| Crystal | Symmetry | Case | Theory | Remark | Result |
|---|---|---|---|---|---|
| Au2SiS3 | P-1 | - | r2SCAN+rVV10 | - | G-modulus 12 GPa; E 31 GPa |
| CdPd7BrF15 | R3 | - | r2SCAN0 | the magnetic order is undecided | maximum magnetic moment on an individual atom 1.51 μ_B; saturation magnetisation μ_0M_s 0.07 T; energetic preference for ferromagnetism over the lowest-lying alternative ordering -28 meV per magnetic atom |
| SrMnO3 | Pm-3m | - | hybrid DFT (HSE06) | - | E_f -2.26 eV/atom |
| Sm4RhSn4(20-3) slab | C2/m | - | DFT (r2SCAN) | - | surface energy 0.89 J/m^2 |
| Cu10Al11SiO23F | Pm | - | r2SCAN+U+rVV10 | - | interlayer slip barrier per unit area 1.67 meV/Å²; energy barrier for interlayer sliding at the more resistant gap if two exist 1.67 meV/Å² |
| HfAl8C7 | R-3m | - | DFT (r2SCAN) | - | bulk modulus B0 181 GPa |
| KLa2InO5(111) slab | I4/mcm | - | DFT (r2SCAN) | - | E_vac − E_VBM 3.98 eV |
| Be49C17N10 | Cm | - | DFT (r2SCAN) | - | G-modulus 219 GPa; E 486 GPa |
| Mo8Si15P | P4mm | - | DFT (r2SCAN) | - | ρ 6.32 g/cc; signed distance to the hull of all other phases (positive above) 25 meV atom⁻¹; cohesive energy (E_coh) 5.39 eV/atom; density of states at the Fermi energy 0.15 per eV per atom |
| La8Rh7 | P-3m1 | - | DFT (r2SCAN) | - | bulk modulus B0 71 GPa |
| CsCuSnS3 | P-4m2 | - | r2SCAN+rVV10 | - | net magnetization 0.00 μ_B/atom |
| RaPd5 | Pnma | - | DFT (r2SCAN) | - | volume 21.0 A^3/atom |
| Mg3In4 | R-3 | - | r2SCAN+rVV10 | - | ρ 5.45 g/cc; signed distance to the hull of all other phases (positive above) 55 meV atom⁻¹; cohesive energy (E_coh) 2.36 eV/atom; density of states at the Fermi energy 0.39 per eV per atom |
| VO(SO4) | Cc | - | r2SCAN+U+rVV10 | the magnetic order is undecided | net magnetization 0.14 μ_B/atom |
| NdAsO3 | Pnma | - | DFT (r2SCAN) | - | optical permittivity ε_opt 4.06; lowest zone-centre optical mode frequency -45 1/cm; max. Gamma-point phonon frequency (incl. LO/TO splitting) 757 1/cm |
| Cs6W2O9 | I4/m | - | DFT (r2SCAN) | - | E_f -2.17 eV/atom |
| CaScS2 | R-3m | compare: mixture | LDA against the same mixture relaxed again | - | LDA energy relative to the mixture of competing phases 34 meV atom⁻¹ |
| TlBa15W7TcO40(20-1) slab | Cm | - | DFT (r2SCAN) | - | surface energy 0.48 J/m^2 |
| Y4Bi4Sn6RuWO28 | P1 | - | r2SCANh | - | E_f -2.19 eV/atom |
| CeAl31N32 | P-43m | - | DFT (r2SCAN) | the magnetic order is undecided | net magnetization 0.02 μ_B/atom |
| Y2Ni4Al3 | Cmce | - | DFT (r2SCAN) | - | average energy of a set of vacancies 1.26 eV |
| CaBiGe(OH)Se3 | C2/m | - | hybrid DFT (HSE06) | - | calculated band gap Eg 1.15 eV |
| W2AlB2 | Pmmn | - | DFT (r2SCAN) | - | G-modulus 183 GPa; E 450 GPa |
| Ba8Cu4(NO4)(AsO4)7 | Pm | - | r2SCAN+U | - | G-modulus 22 GPa; E 60 GPa |
| YOs2B2 | P4/nmm | - | DFT (r2SCAN) | - | calculated band gap Eg 0.00 eV |
| ScTiFe4 | F-43m | - | DFT (r2SCAN) | - | ρ 6.26 g/cc; signed distance to the hull of all other phases (positive above) -8 meV atom⁻¹; cohesive energy (E_coh) 4.78 eV/atom; density of states at the Fermi energy 0.41 per eV per atom |
| Li3InV2O8 | P1 | neutral O monovacancy, O-rich conditions | DFT (r2SCAN) | - | E_form 3.41 eV |
| SrLa2WO7 | Cmcm | - | hybrid DFT (HSE06) | - | E_f -3.03 eV/atom |
| Ca4Nb2O9 | P-3c1 | - | DFT (r2SCAN) | - | volume 13.4 A^3/atom |
| Ge3TeSe2(100) slab | Pnma | - | DFT (r2SCAN) | - | E_vac − E_VBM 4.76 eV |
| Cu3GaAl10O18 | C2/m | - | r2SCAN, averaged at 300 K, over all directions | - | mean hole effective mass mh* 3.38 m₀ |
| B2 NiGa | Pm-3m | interstitial H | DFT (r2SCAN) | - | interstitial hydrogen binding energy -1.10 eV; relaxation volume of one H interstitial 4.1 Å³; H-induced change in net cell magnetic moment (one atom added) 0.00 μ_B |